DFT results

1. Ba3ZrTi2O9 (Amm2), +1% biaxial strain in the (001) plane, other dimensions held: PBEsol (remark: doubtful) direction-averaged hole mass mh (harmonic mean) 1.369 m₀
2. PdSn4 (Ccce), +3% uniaxial strain along [100], other dimensions held: LAK calculated VBM–CBM gap 0.00 eV